Simulation summary

formula  space group  case  method  remark  result
amorphous In-Ga oxide (In:Ga = 1:1)  -  H atom (of a hydroxyl; nearest O at 0.970 and 2.25 Å; its O has Ga at 1.94 Å (which has 4 O), In at 2.15 Å (5 O)) at interstitial H (charge -1; as a hydroxyl; nearest metals Ga at 2.4 Å, In at 2.6 Å, Ga at 2.9 Å, Ga at 3.0 Å and Ga at 3.1 Å)  LAK on r2SCAN geometries  such values missed their lab check, which had only other elements; a learned potential made the glass; metals trap two of the electrons, and in HSE06 such forms are almost never as stable as charge +1; includes a lasting rearrangement of the glass  electric quadrupole coupling constant C_Q of the ²H nucleus 0.285 MHz; EFG asymmetry parameter η 0.04
amorphous In-Zn mixed oxide with a molar In-to-Zn ratio of 1:2  -  O atom (bonded to 3 In and 1 Zn; 3.90 Å from the defect) at interstitial H (charge -1; as a hydroxyl; nearest metals Zn at 2.4 Å, In at 2.4 Å, In at 2.8 Å, Zn at 3.0 Å and In at 3.0 Å)  HSE06 on r2SCAN geometries  such values missed their lab check; a learned potential made the glass; it may ionize in a larger cell; metals trap two of the electrons, and in HSE06 such forms are almost never as stable as charge +1  ¹⁷O NMR quadrupolar coupling parameter C_Q -2.79 MHz
dissociative electron attachment to gas-phase GeClBr₃ yielding Cl⁻ and GeBr₃  -  -  PBE0-D3(BJ)//ωB97X-D3(BJ)  not checked against measurements  thermochemical threshold at 0 K 0.05 eV
amorphous In-Ga-Zn-O (In:Ga:Zn = 2:1:3)  -  In atom (bonded to 5 O; 2.97 Å from the defect) at an O vacancy (charge 0; the missing O was bonded to 1 In and 2 Zn; nearest metals In at 1.2 Å, Zn at 2.3 Å, Zn at 2.4 Å, In at 3.0 Å and Zn at 3.1 Å)  LAK on r2SCAN geometries  such values missed their lab check, which had only other elements; a learned potential made the glass; includes a lasting rearrangement of the glass  C_Q (e²qQ/h) of ¹¹⁵In -253 MHz
gas-phase dissociation GeMe(NH2)3 → Ge(NH2)3 + CH3  -  -  ωB97M-V//ωB97X-D3(BJ)  not checked against measurements  bond dissociation energy D_0 3.33 eV
zinc-blende SiGe  F-43m  diffusion of interstitial Pd, an ordered alloy, path: the lowest for long-range travel, charge 0  r²SCAN  not checked against measurements  migration barrier 0.32 eV; activation volume for migration (positive when the barrier increases with pressure) -0.5 Å³; strain derivative of the migration barrier for biaxial strain in the (001) plane (tensile positive), minimum over orientations 2 meV/%; dE_m/dε for in-plane biaxial strain, (001) plane (ε > 0 in tension, max. over orientations) 7 meV/%; lower limit over orientations of the slope of hopping barrier versus tensile strain, uniaxial loading along [110] -12 meV/%; highest change in migration barrier per unit tensile strain over all orientations, uniaxial stress along [110] 19 meV/%
gas-phase reaction Mo(acac)3 → Mo(acac)2 + acac  -  acac: acetylacetonato  a collision-limit estimate on ωB97M(2)//PBE0-D3(BJ)  not checked against measurements  log10(k∞,max/s⁻¹) at 200 °C -23.5; log10(k∞,max/s⁻¹) at 300 °C -15.7; log10(k∞,max/s⁻¹) at 400 °C -10.1
the aqueous oxidation of the Si-Si bond of Si(GeH3)2(OH)-SiH3 (a cluster model of SiGe) by H2O2  -  3 further explicit waters, etchant at 1 mol/L, an alternative to the lowest path found, multistep oxidation  r2SCAN-D4/SMD//B3LYP-D4  this method missed its lab check  effective activation Gibbs energy at 25 °C (maximum rise above the lowest preceding minimum, reactants included) 69.9 kJ/mol
dimerized Si(100) (2×1) with a monolayer of Cl, one on each dimer atom  -  I atom (in H2ISi; bonded to Si) of reacted SiH2I2 (split into ClH2ISi (with Cl from the slab, with no bond to the surface) and I (on Si)), surface coverage 0.85 nm⁻²  r2SCAN ΔSCF on r2SCAN+rVV10 geometries  its lab check passed, but had no case like this; other products may be lower  EB(I 3d5/2) (adsorbate-free surface E_vac = 0, calibrated to one experimental line) 625.90 eV
Pca2₁ HfO₂ with 3.12% Ni on cation sites, compensated by vacancies on 1.56% of O sites  -  0 GPa, Hf₃₁NiO₆₃ quasirandom supercell, single configuration, single domain, 1-axis on the long axis, 3-axis on the polarization vector as defined from cubic fluorite  r2SCAN+rVV10  not checked against measurements  piezoelectric charge constant d33 -1.8 pm/V; piezoelectric charge constant d31 -2.4 pm/V; piezoelectric charge constant d32 -1.9 pm/V; piezoelectric charge constant d15 -2.5 pm/V; piezoelectric charge constant d24 6.4 pm/V; d33,f (clamped film, along c) -3.18 pm/V
HCO* dissociation to CH* + O* on CHC/Rh(111) with 4.0 CHC species/nm²  -  1.01 nm² surface supercell  RPBE//rev-vdW-DF2  the surface itself rearranges; counts from the reactant's rearranged layer  Ea of the reverse step, with the products adsorbed apart as the reference 1.91 eV; ΔEa,app (covered − clean), with gas-phase reference states 0.48 eV
monoclinic indium gallium zinc oxide (InGaZnO₄)  P2/m  Ir at the Ga position, Ga and Zn ordered in rows, charge +3, spin 1/2, about Cs symmetry, nucleus: Zn with 4 O at 1.92 to 2.22 Å, 3.46 Å from the atom with the most spin, mean of 2 alike  HSE  -  ⁶⁷Zn quadrupolar coupling constant CQ 36.7 MHz; EFG asymmetry parameter η 0.13; Voronoi spin population of the atom -0.001 electrons; spin-up minus spin-down p occupation in the atom's PAW sphere -0.001 electrons
monoclinic AuAl  P2₁/m  Al-site vacancy, lattice parameter β = 92 deg  r2SCAN + transition-state theory with r2SCAN vibrations  this method missed its lab check on diffusion in compounds; the path runs obliquely to this direction  log D_defect (D in cm²/s, base 10) at 300 °C across (001) -9.0
H₂O* + O* → 2 OH* on the Co/Si-terminated CoSi(100) surface  -  -  harmonic transition-state theory on RPBE//rev-vdW-DF2  a lower minimum lies just before the saddle  log10 k_fwd (s⁻¹ per site, unit coverages) at 200 °C 13.0; log10 k_fwd (s⁻¹ per site, unit coverages) at 300 °C 13.1; log10 k_fwd (s⁻¹ per site, unit coverages) at 400 °C 12.9
α-In₂Se₃-type In₂S₃ bilayer with AcBbA BcCaB stacking and the fourfold-coordinated cations of both layers next to the interface  -  stacking listed bottom to top, anions in uppercase  HSE06 on r2SCAN+rVV10 geometries  not checked against measurements; a layer's own planes slip at some shifts, so it may keep its form only by symmetry  ⟨φ⟩_top − ⟨φ⟩_bottom (layer averages of the electrostatic potential at the atoms) 21.7 mV
gaseous FeBr(CO)4  -  name: bromotetracarbonyliron  ωB97X-D3(BJ)  -  maximum C-Fe-C angle 168 degrees
(101)-oriented α-cristobalite SiO₂ with a single-silanol surface concentration of 4.9 × 10¹⁴ cm⁻²  -  adsorbed product of the step Hf-O-H* + ZrCl4 → Hf-O-ZrCl3* + HCl (earlier: HfCl4 binds at O-H and loses Cl as HCl, then H2O replaces the grafted group's Cl with OH, releasing HCl (three times)), surface coverage 0.61 nm⁻²  r2SCAN on r2SCAN+rVV10 geometries  the product may have lower forms  change in vacuum level on adsorption (after minus before) -0.02 eV
reaction CH₃CHNCH₃* → CH₃CNCH₃* + H* on Ru/Si-terminated CsCl-type RuSi(110)  -  -  rev-vdW-DF2  -  d(C–H) at the transition state for the bond being cleaved 1.53 Å; magnitude of the imaginary frequency at the transition state in the rigid-slab approximation 622 cm⁻¹; net charge on the adsorbate at the saddle point (Bader partitioning) -0.23 e; change in forward activation energy on including zero-point energy -0.15 eV
the gas-phase dissociative ionization e⁻ + Ta(NH2)4 → Ta(NH2)3 + NH2⁺ + 2 e⁻  -  -  B2GP-PLYP-D3(BJ)//ωB97X-D3(BJ)  not checked against measurements  thermochemical threshold at 0 K 15.02 eV
the gas-phase ion-pair formation e⁻ + AlH(iPr) → Al(iPr)⁺ + H⁻ + e⁻  -  -  B2GP-PLYP-D3(BJ)//ωB97X-D3(BJ)  not checked against measurements  thermochemical threshold at 0 K 8.59 eV
a-Si₂N₂O with mixed termination (1.7 NH₂ + 3.4 OH + 3.4 NH per nm²)  -  reaction O-H* + Hf(NEtMe)4 → O-Hf(NEtMe)3* + HNEtMe (Hf(NEtMe)4 = tetrakis(ethylmethylamido)hafnium), at a gas pressure of 10 Pa, in a 1.18 nm² simulation cell  transition-state theory on HSE06-D3(BJ)//r2SCAN+rVV10  r2SCAN+rVV10 missed its lab check on sticking probabilities; an upper limit; crowded by its periodic images; its edge-sharing tetrahedra may be unusually reactive; no saddle was found; one patch of a glass that a learned potential made; the slab has a lower form  log10(r_net / s⁻¹) per site at 150 °C, competing reactions neglected 4.1; log10(r_net / s⁻¹) per site at 250 °C, competing reactions neglected 4.1; log10(r_net / s⁻¹) per site at 350 °C, competing reactions neglected 4.0; log10(r_net / s⁻¹) per site at 450 °C, competing reactions neglected 4.0
wurtzite GaN with In on 8.33% of the cation sites  -  stress-free, one quasi-random Ga44In4N48 cell  r2SCAN+rVV10  -  average Bader charge per Ga atom 1.66 e; average Bader charge per In atom 1.58 e; average Bader charge per N atom -1.66 e
Al-doped antipolar orthorhombic Pbca ZrO₂ with 6.25% Al on the cation sites and 1.56% charge-compensating O vacancies on the O sites  -  on a (001) polar-phase template at 0% epitaxial strain, in its own energetically favored orientation, one Zr₃₀Al₂O₆₃ quasirandom configuration  LDA  not checked against measurements  relative energy (polar Pca2_1 film = 0) 6.1 meV per formula unit
B4 zinc monoxide  -  Ce at the Zn position  r²SCAN  -  number of unpaired electrons per defect of charge +2 0.0; number of unpaired electrons per defect of charge +1 1; local magnetic moment on the Ce atom in charge state +1, within its PAW sphere 0.77 μ_B
the gas-phase reaction Mo(CO)5 + Si(NH2)(OSiH3)3 → MoH(NHSi(OSiH3)3)(CO)5  -  second reactant: a molecular model of an amino group on oxide; surface modeled: silicon oxynitride  transition-state theory with Eckart tunneling on PBE0-D3(BJ)//ωB97X-D3(BJ)  not checked against measurements; the pair has a much lower bound form, so the molecule may stay on the site instead  log10 of the bimolecular rate constant in cm³/(molecule·s) at 100 °C (high-pressure limit) -27.6; log10 of the bimolecular rate constant in cm³/(molecule·s) at 200 °C (high-pressure limit) -25.3; log10 of the bimolecular rate constant in cm³/(molecule·s) at 300 °C (high-pressure limit) -23.7; log10 of the bimolecular rate constant in cm³/(molecule·s) at 400 °C (high-pressure limit) -22.6
electron-induced heterolytic cleavage RuHCl₃ → RuHCl₂⁺ + Cl⁻ in the gas phase  -  -  B2GP-PLYP-D3(BJ)//ωB97X-D3(BJ)  not checked against measurements; a ground state's spin is unsure  thermochemical threshold at 0 K 8.65 eV
wurtzite ZnO with Mg on 66.7% of the cation sites  -  (0001) film at +1% biaxial strain, one quasi-random Mg32Zn16O48 cell, lowest unconstrained path found for polarization reversal in 48 formula units  HSE06 on r2SCAN+rVV10 geometries  not checked against measurements  activation barrier for ferroelectric switching 50.3 meV per formula unit
decomposition of SiClF* to SiCl* + F* over silicon-terminated C54 TiSi₂(111) with additional preadsorbed silicon (17.6 atoms/nm²)  -  1.36 nm² surface supercell  r2SCAN+rVV10//rev-vdW-DF2  not checked against measurements; the surface itself rearranges; the layer rearranges into a lower form than its reference; an adsorbed state may be short-lived; the layer has a lower arrangement that the search missed; the search may have missed a lower arrangement of the layer  reaction energy E_rxn, non-interacting separate adsorbates 0.27 eV
hexagonal elemental ruthenium (Ru)  P6₃/mmc  Ti_Ru + C_i defect complex, supercell with 96 lattice sites  PBEsol on rescaled r2SCAN geometries  not checked against measurements; only an order of magnitude, with no vibrational entropy  equilibrium log₁₀[c_pair/(c1 c2)] in dilute solution at 100 °C (c1 and c2 for unpaired atoms, all concentrations per host atom) 7.4; equilibrium log₁₀[c_pair/(c1 c2)] in dilute solution at 400 °C (c1 and c2 for unpaired atoms, all concentrations per host atom) 4.4
gas-phase reaction Ta(OH)3 → Ta(OH)2 + OH  -  -  ωB97M(2)//PBE0-D3(BJ)  not checked against measurements; a ground state's spin is unsure  BDE_298 520.1 kJ/mol
pair of neutral Sr and Rh atoms in vacuum  -  lowest state identified, atoms colliding head-on, vs. initial relative kinetic energy  scalar-relativistic LDA  not checked against measurements  closest-approach distance at 1000 eV 0.664 Å; closest-approach distance at 3000 eV 0.4715 Å
polar orthorhombic (Pca21) Hf0.5Zr0.5O2 with Pb on 3.12% of the cation sites and compensating vacancies on 1.56% of the O sites  -  stress-free, one quasi-random Zr16Hf15PbO63 cell, uniform polarization reversal through the tetragonal structure  LDA  not checked against measurements  activation barrier for ferroelectric switching 57.1 meV per formula unit; reaction energy of polarization switching, E_final − E_initial, without dopant rearrangement 39.4 meV per formula unit; ½ΔP on switching, c-axis component 51.2 μC/cm2